{"compound": "amorphous HfO2 between TaN(001) electrodes with 4.8 more O per nm²", "system": "O vacancy (2.0 Å into the amorphous HfO2 from the electrode's outer plane; nearest its centre are N at 1.2 Å, O at 1.8 Å and Ta at 2.0 Å) in a stack", "method": "PBEsol on r²SCAN geometries", "remark": "atoms' shifts narrowly missed their lab check; one small model of the interface; the stack has a lower, rebuilt form; includes a wider rearrangement of the stack; atoms move off their sites; a lower structure may be missing", "defect-induced initial-state ΔE_B(Ta 4f) for one atom at a distance of 3.5 Å from the defect center [eV]": -0.10, "defect-induced initial-state ΔE_B(N 1s) for one atom at a distance of 3.5 Å from the defect center [eV]": -0.05, "defect-induced initial-state ΔE_B(Hf 4f) for one atom at a distance of 3.5 Å from the defect center [eV]": 0.47, "defect-induced initial-state ΔE_B(O 1s) for one atom at a distance of 3.5 Å from the defect center [eV]": 0.14, "defect-induced initial-state ΔE_B(O 1s) for one atom at a distance of 3.6 Å from the defect center [eV]": -0.07}
{"compound": "amorphous Al2O3 film with TaN(001) top and bottom electrodes and 4.8 × 10¹⁴ cm⁻² of extra oxygen", "system": "interstitial O (3.3 Å into the electrode from the electrode's outer plane; nearest its centre are O at 0.0 Å, Ta at 2.0 Å and Ta at 2.0 Å) in a stack", "method": "PBEsol on r²SCAN geometries", "remark": "atoms' shifts narrowly missed their lab check; one small model of the interface; the stack has a lower, rebuilt form; includes a wider rearrangement of the stack", "initial-state ΔBE(Ta 4f) due to the defect (avg. of 2 atoms, lower ΔBE of 2 site types 2.0 Å from defect center) [eV]": -0.06, "mean initial-state Ta 4f core-electron binding energy shift (ΔCEBE) induced by the defect on 2 atoms lying 2.0 Å from its centre, the higher in value of 2 classes at that radius [eV]": 0.05, "initial-state N 1s binding-energy shift caused by the defect (mean over 2 atoms 2.3 Å from the defect's centre, the 3rd highest in value of 3 sorts there) [eV]": -1.04, "defect-induced N 1s BE shift without final-state effects (one atom 2.3 Å from the defect center, 2nd highest signed value of the 3 site types there) [eV]": -0.88, "defect-induced initial-state N 1s binding-energy shift for one atom 2.3 Å from the defect center (highest value among 3 site types at that distance) [eV]": -0.66, "defect-induced initial-state ΔE_B(Ta 4f) for one atom at a distance of 3.3 Å from the defect center [eV]": 0.08}